Within DFT (PBEsol), Bi2HfCa (space group #12) is found to have a DOS within ~0.4 eV of EF of 0.291 states/eV per atom and a highest phonon frequency at q = 0 for the cell used in the calculation of 181.2 1/cm. Within HISS, Au3Nb4 (space group #191) is found to have a DOS within ~0.4 eV of EF of 0.716 states/eV per atom. C14 VBe2 (space group #194) was studied in DFT (r2SCAN), where its DOS within ~0.4 eV of EF equals 0.740 states/eV per atom. Within hybrid DFT (HSE06), InZnSc2 (space group #123) is found to have a DOS within ~0.4 eV of EF of 0.480 states/eV per atom. Within PBEsol+SOC, Al6Ni2PtCoRu2 (space group #107) is found to have a DOS within ~0.4 eV of EF of 0.394 states/eV per atom, a largest atomic spin magnetic moment of 0.452 μ_B and a maximum magnitude of the site-projected orbital moment of 0.023 μ_B. Within MS-PBEl, NbS (space group #63) is found to have a DOS within ~0.4 eV of EF of 0.610 states/eV per atom. Ba3Cr2S6 (space group I4/mmm) was studied in DFT (PBEsol), where its DOS within ~0.4 eV of EF equals 0.345 states/eV per atom, its electron spin polarization in an energy window around EF equals 81.87 %, its G_Hill equals 28.21 GPa, its aggregate Young's modulus Y (VRH) equals 72.72 GPa, its single-crystal elastic constant C11 equals 104.3 GPa and its single-crystal elastic constant C12 equals 46.93 GPa. Within r2SCAN+rVV10, Sn2CrMoS8 (space group P3m1) (remark: not the ground state) is found to have a DOS within ~0.4 eV of EF of 0.188 states/eV per atom, an electron spin polarization in an energy window around EF of 56.25 % and a largest atomic spin magnetic moment of 2.557 μ_B. GaIn3N2SbAs (space group #8) was studied in DFT (PBEsol), where its DOS within ~0.4 eV of EF equals 0.134 states/eV per atom and its E_mix (ref. In3GaN2As2 and In3GaN2Sb2, both Cm) equals -3.581 meV/atom. RhPt4Au4 (space group I4/mmm) was studied in BEEF-vdW, where its DOS within ~0.4 eV of EF equals 1.222 states/eV per atom and its E_mix (ref. Pt5Au4 and Rh5Au4, both I4/mmm) equals 3.487 meV/atom. Ni2MoWGe4Si4 (space group C222) was studied in DFT (r2SCAN), where its DOS within ~0.4 eV of EF equals 0.646 states/eV per atom. Within hybrid DFT (HSE06), Ni2Ta (space group #63) (using the TaPt2 cell parameters) is found to have a DOS within ~0.4 eV of EF of 0.338 states/eV per atom and a highest phonon frequency at q = 0 for the cell used in the calculation of 190.5 1/cm. Al4AuPt5Ca2 (space group #65) (uniaxial strain ∥ [001]: +0.75%) was studied in DFT (PBEsol) (remark: doubtful), where its DOS within ~0.4 eV of EF equals 0.315 states/eV per atom. Within DFT (r2SCAN), Nb2CrCN2 (space group #71) ((010) plane strained biaxially by -1.5%) is found to have a DOS within ~0.4 eV of EF of 0.396 states/eV per atom, a highest phonon frequency at q = 0 for the cell used in the calculation of 762.4 1/cm, a largest atomic spin magnetic moment of 2.414 μ_B and a ⟨σ∥⟩ (tension positive) of -10.23 GPa. Within r2SCAN+SOC, SnInAg10 (space group #12) ((001) plane strained biaxially by -1.5%) is found to have a DOS within ~0.4 eV of EF of 0.280 states/eV per atom. Within HISS, AuSn (space group P2/m) is found to have a DOS within ~0.4 eV of EF of 0.334 states/eV per atom. NiNbTi2 (space group #65) was studied in DFT (r2SCAN), where its DOS within ~0.4 eV of EF equals 1.103 states/eV per atom. Al3N2As (space group #186) was studied in DFT (LDA), where its DOS within ~0.4 eV of EF equals 0.190 states/eV per atom. SbRuO3 (space group R3c) (on the lattice of SbCrO3) was studied in SOGGA11, where its DOS within ~0.4 eV of EF equals 0.595 states/eV per atom. NiMoTi4 (space group #123) was studied in vdW-DF3-opt2, where its DOS within ~0.4 eV of EF equals 1.356 states/eV per atom. Pb2CGe (space group #156) was studied in hybrid DFT (HSE06), where its DOS within ~0.4 eV of EF equals 0.190 states/eV per atom. Within TASK, B7N5Sb2 (space group #119) is found to have a DOS within ~0.4 eV of EF of 0.142 states/eV per atom. Within DFT (r2SCAN), BaCu2Ga (space group C2/m) (remark: doubtful) is found to have a DOS within ~0.4 eV of EF of 0.571 states/eV per atom. Fe3CaSr2Si6 (space group #12) was studied in DFT (PBEsol), where its DOS within ~0.4 eV of EF equals 0.682 states/eV per atom. Within HSE06+D3(BJ), ordered PdSe0.75S1.25 (space group #156) is found to have a DOS within ~0.4 eV of EF of 0.245 states/eV per atom, a G_Hill of 46.57 GPa, an aggregate Young's modulus Y (VRH) of 117.5 GPa, a highest phonon frequency at q = 0 for the cell used in the calculation of 347.2 1/cm, an E_mix (ref. PdSe2 and PdS2, both P-3m1) of 3.617 meV/atom and a Poisson's ratio from the Hill-averaged bulk and shear moduli of 0.261. RhCuNb2 (space group #12) was studied in DFT (PBEsol), where its DOS within ~0.4 eV of EF equals 0.766 states/eV per atom, its highest phonon frequency at q = 0 for the cell used in the calculation equals 272.7 1/cm and its E_mix (ref. NbRh and NbCu, both P2/m) equals -25.68 meV/atom. Within DFT (PBEsol), Bi2La (space group #62) is found to have a DOS within ~0.4 eV of EF of 0.527 states/eV per atom. Cu4SrBa3Sb4 (space group #12) was studied in r2SCAN+SOC, where its DOS within ~0.4 eV of EF equals 0.176 states/eV per atom. Al4Ru2Ti3Sc3 (space group #139) ([100]–[001] shear strain: +6.75%) was studied in WC, where its DOS within ~0.4 eV of EF equals 0.786 states/eV per atom. AlCa2F8 (space group #12) ([100]–[010] shear strain: +4.5%) was studied in r2SCAN+D3(BJ), where its DOS within ~0.4 eV of EF equals 1.049 states/eV per atom, its energy difference ΔE with respect to the unstrained lattice equals 1.252 meV/atom and its shear stress τ equals 0.721 GPa. Within DFT (LDA), MnCo (space group #221) is found to have a DOS within ~0.4 eV of EF of 0.992 states/eV per atom, an electron spin polarization in an energy window around EF of 66.13 % and a largest atomic spin magnetic moment of 2.609 μ_B. PbRu2Cr (space group #166) was studied in WC, where its DOS within ~0.4 eV of EF equals 0.514 states/eV per atom and its largest atomic spin magnetic moment equals 2.432 μ_B.